Computed values

Within PET-OMat-S (machine-learned potential), trigonal AlK$_2$O$_2$F [P-3m1] (at the lattice parameters of K$_2$RhO$_2$F) (remark: without LO-TO splitting) is found to have a maximum zone-center phonon frequency (no LO-TO splitting) of 562 cm⁻¹.